Simulation summary

## a free-standing (111) film of 5 cation layers cut from polar orthorhombic (Pca21) HfO2, polar axis c, at +3% biaxial strain, with 1 × (OH⁻ added on the positive face and H⁺ added on the negative face) per 48 Å² cell
PBEsol on r²SCAN+rVV10 geometries results
remark: not checked against measurements
surface energy (mean of both faces, relative to the equally strained crystal and free H2O at 0 K): 1.1 J/m²
energy relative to the bulk monoclinic (P21/c) phase without strain and free H2O at 0 K: 457.1 meV per cation
energy of the equally strained crystal that it was cut from relative to the bulk monoclinic (P21/c) phase without strain: 123.0 meV per cation
energy change from the bare film (per pair of charges put on the faces, taking up H2O, negative if favorable): -1.910 eV

## rhombohedral yttrium oxide fluoride, interstitial As (As$_{\mathrm{i}}$)
r2SCAN meta-GGA results
Bader charge of the As atom (defect charge +1): 0.59 e
Bader charge of the As atom (defect charge -1): -0.55 e

## Pca2₁ HfO$_{2}$ with 3.12% Mg on cation sites, compensated by vacancies on 1.56% of O sites, (111) epitaxial film, +2% biaxial strain, alloy modeled by one Hf$_{31}$MgO$_{63}$ SQS
DFT-LDA results
remark: not checked against measurements
mean static permittivity (at fixed strain): 23.2
static permittivity normal to the film (at fixed strain): 22.2
mean optical permittivity: 5.07
static permittivity along the long axis a (at fixed strain): 20.1
static permittivity along b (at fixed strain): 25.4
static permittivity along the polar axis c (at fixed strain): 24.0

## β-Si3N4(0001) with 6.0 OH and 6.0 NH per nm², after replacing 4.0 OH per nm² by Cl, reaction OH(surface) + 1/2 Cl2(g) → Cl(surface) + 1/2 O2(g) + 1/2 H2(g), 1.50 nm² cell
RPBE//r²SCAN+rVV10 results
remark: not checked against measurements; the starting surface has a lower form
mean reaction energy (from zero up to this coverage): 1.70 eV

## monoclinic ordered Sc$_{0.125}$Al$_{0.875}$N (Cm), C-for-Sc substitution (C$_{\mathrm{Sc}}$), alloy with an ordered atomic arrangement
DD-RSH-CAM results
remark: this method missed its lab check
highest stable charge: 1 e
lowest stable charge: -1 e

## step from cyclo[CCCH$_{2}$CHCHCHCH$_{2}$CH]* and O* (initial state) to cyclo[CCCH$_{2}$CHCHCCH$_{2}$CH]* and OH* (final state) on the Rh(211) facet
harmonic transition-state theory on RPBE//rev-vdW-DF2 results
log10 of the forward rate constant in s⁻¹ (200 °C, per site at unit coverages): -8.9
log10 of the forward rate constant in s⁻¹ (300 °C, per site at unit coverages): -5.1
log10 of the forward rate constant in s⁻¹ (400 °C, per site at unit coverages): -2.4
log10 of the backward rate constant in s⁻¹ (300 °C, per site at unit coverages): -0.5

## CH$_{3}$CH$_{2}$CH$_{2}$CH$_{3}$ on the Al/Rh-terminated (110) surface of RhAl
optB88-vdW//rev-vdW-DF2 results
remark: the same calculation in rev-vdW-DF2 missed its lab check on binding energies
harmonic free energy of adsorption at 10 Pa (200 °C): 0.57 eV
harmonic free energy of adsorption at 10 Pa (300 °C): 0.80 eV
harmonic free energy of adsorption at 10 Pa (400 °C): 1.03 eV

## amorphous SiO$_{2}$ surface bearing 4.1 OH groups per nm², reaction O-H* + Ge2H6 → O-GeH2(GeH3)* + H2, 1.45 nm² periodic slab, gas held at 10 Pa
transition-state theory on HSE06-D3(BJ)//r²SCAN+rVV10 results
remark: r2SCAN+rVV10 missed its lab check on sticking probabilities; one patch of a glass that a learned potential made; the slab has a lower form
log10 of the net rate per site in s⁻¹, ignoring competing reactions (150 °C): -14.5
log10 of the net rate per site in s⁻¹, ignoring competing reactions (250 °C): -11.8
log10 of the net rate per site in s⁻¹, ignoring competing reactions (350 °C): -9.9
log10 of the net rate per site in s⁻¹, ignoring competing reactions (450 °C): -8.5

## thermally activated ALD of Ir on the (111) face of iridium by dosing Ir(EtCp)(1,5-COD) and then O$_{3}$, doses: 10 Pa for 2 s then 100 Pa for 10 s, with 5 s purges, cod: 1,5-cyclooctadiene
a mean-field microkinetic model on r²SCAN+rVV10//rev-vdW-DF2 (worse than guessing on published processes) results
remark: this model missed its lab check; the model has no sink for the precursor's carbon, so any that stays limits growth; saturation is unsure, as dense layers rebuild the surface
lowest temperature of the ALD window (scanned from 50 to 400 °C): 350 °C

## gas-phase dissociative electron attachment e⁻ + SiH(NMe2)3 → Si(NMe2)3 + H⁻
ωB97M-V//ωB97X-D3(BJ) results
remark: not checked against measurements
thermochemical threshold energy at 0 K: 3.29 eV

## In-Ga-Zn oxide (amorphous, 1:1:2 metal atomic ratio), O atom (neighbours Ga at 1.85 Å (which has 4 O), Zn at 2.05 Å (4 O), Zn at 2.07 Å (5 O), In at 2.23 Å (6 O); 2.41 Å from the defect) at interstitial H (charge 0; as H on metal; nearest metals Zn at 1.7 Å, Ga at 2.0 Å, Zn at 2.3 Å, Ga at 2.5 Å and Ga at 3.4 Å)
r2SCAN meta-GGA results
remark: a learned potential made the glass; the structure isn't a minimum in HSE06; this form is never the stable one in HSE06
net s spin on the atom (in its PAW sphere): 0.004 electrons
net p spin on the atom (in its PAW sphere): 0.082 electrons

## clean CoSi$_{2}$(111) surface with Si–Co–Si trilayer termination, O atom (bonded to C, and to Si of the surface) of intact adsorbed EtCOOH, adsorbate coverage of 0.91 per nm²
r²SCAN+rVV10 results
remark: at best metastable, as a reacted form is lower
bond length O-C: 1.26 Å
bond length O-Si (to the surface): 1.81 Å
height above the adsorbate-free surface's top heavy atom: 1.7 Å

## lone Hf adatom on a suspended h-BN sheet, one layer thick, with a tetravacancy of one N and its three neighbours, its 6 edge atoms each saturated with one H
HSE06+rVV10 on r²SCAN+rVV10 geometries results
remark: the same calculation in r2SCAN+rVV10 missed its lab check
energy relative to the free atom (at the transition state for passing through): 0.44 eV
energy relative to an adatom on the pristine sheet (at the transition state for passing through): 1.22 eV

## oxygen vacancy near the a-HfO$_{2}$/a-InGa$_{3}$Zn$_{2}$O$_{8}$ interface, 2.6 Å into the amorphous InGa3Zn2O8 from interface 2, total charge 0, reaction: the O vacancy + H2 → 2 H on its cations
r2SCAN meta-GGA results
remark: one path at one site in one model; the H2 is bound to the site; not checked against measurements
forward barrier: 0.38 eV
reverse barrier: 1.17 eV
reaction energy (final less initial state): -0.79 eV

## MoCl$_{5}$* → MoCl$_{4}$* + Cl* on Mo(110) with 8.0 × 10¹⁴ Cl atoms/cm² present beforehand, 1.12 nm² of surface per periodic cell
harmonic transition-state theory on rev-vdW-DF2 results
remark: this method missed its lab check on clean surfaces' barriers; the layer rearranges into a higher form than its reference, and a lower one may exist; an adsorbed state may be short-lived; the barrier may be too high, as the path starts above the reactants' lowest state; the barrier may be too low, as DFT didn't follow the whole path
log10 of the forward rate constant in s⁻¹ (200 °C): 6.6
log10 of the forward rate constant in s⁻¹ (300 °C): 7.6
log10 of the forward rate constant in s⁻¹ (400 °C): 8.3
log10 of the backward rate constant in s⁻¹ (300 °C, per site at unit coverages): 5.5

## initially bare amorphous InGaZnO4, after adsorbing 12.0 HF per nm², 1.16 nm² cell
rev-vdW-DF2//r²SCAN+rVV10 results
remark: a rebuilt layer, which a real surface needn't reach; one patch of a glass that a learned potential made
shift of the vacuum level from the unmodified surface (against the potential deep in the slab): 0.86 eV

## single Cu_ad on TiN(111) + 1 ML O (adlayer at the next N lattice positions)
transition-state theory on rev-vdW-DF2 with r²SCAN+rVV10's prefactor results
remark: the same calculation in r2SCAN+rVV10 missed its lab check on barriers; an idealized termination; only a scale, as the barrier is under 3 kT
rate per path of hopping in the easiest direction (250 °C): 2.2e+11 s⁻¹
rate per path of hopping in the easiest direction (400 °C): 3.7e+11 s⁻¹

## gaseous P(SH)⁺, doublet, cation of: (sulfanyl)phosphorus
ωB97X-D3(BJ) results
P-S distance: 1.944 Å

## isolated neutral Kr–Mo atom pair, pair energy minus the sum of the isolated-atom energies, lowest state found
scalar-relativistic Hartree-Fock results
remark: not checked against measurements
interaction energy (0.3 Å apart): 9446.7 eV
interaction energy (0.35 Å apart): 6300.7 eV
interaction energy (0.4 Å apart): 4420.8 eV
interaction energy (0.45 Å apart): 3225.9 eV
interaction energy (0.5 Å apart): 2304.1 eV
interaction energy (0.6 Å apart): 1249.2 eV

## anatase cell of 8 TiO$_{2}$ units in which lutetium replaces 1 of the titanium atoms and fluorine replaces 1 of the oxygen atoms, lowest arrangement found, stress-free, space group Cmm2, the ideal anatase cell's axes a ≤ b
PBEsol on r²SCAN+rVV10 geometries results
remark: this method missed its lab check
optical permittivity along a: 5.79
optical permittivity along b: 6.23
optical permittivity along c: 5.65

## hexagonal Co (cobalt metal) (P6$_{3}$/mmc), C in an interstitial site at an edge ⟨a⟩ dislocation on the basal plane, b = 1/3⟨11-20⟩, line direction ⟨1-100⟩, slip plane (0001), one defect per 8.7 Å of dislocation line
r²SCAN on RPBE geometries results
remark: this method missed its lab check in other metals; this method wrongly puts fcc cobalt below hcp
binding energy to the dislocation (positive if they attract): 0.22 eV

## non-crystalline Ga-Zn oxide of metal composition Ga:Zn = 1:1, O atom (neighbours Ga at 1.83 Å (which has 4 O), Ga at 1.87 Å (3 O), Zn at 2.04 Å (4 O); 3.02 Å from the defect) at an O vacancy (charge +1; the missing O was bonded to 3 Ga; nearest metals Ga at 1.9 Å, Ga at 2.3 Å, Zn at 2.8 Å, Ga at 3.0 Å and Zn at 3.4 Å)
HSE06 on r²SCAN geometries results
remark: a learned potential made the glass; this form is never the stable one in HSE06
net s spin on the atom (in its PAW sphere): 0.010 electrons
net p spin on the atom (in its PAW sphere): 0.048 electrons

## molecular O$_{2}$ trapped interstitially in an amorphous In/Ga/Zn oxide, In:Ga:Zn = 1:3:2, averaged over sites neighbouring voids
HSE06 hybrid DFT results
remark: a learned potential made the glass; not checked against measurements, and a related check on crystals missed
effective correlation energy U: 0.12 eV

## HNMe2 adsorbed on Si(100)-(2×1), with one NH2 and one H on each dimer, and every NH2 on the same side of the row, not dissociated, surface concentration 0.85E14 cm-2
r²SCAN+rVV10 results
remark: not checked against measurements
adsorption energy (negative if bound): -0.49 eV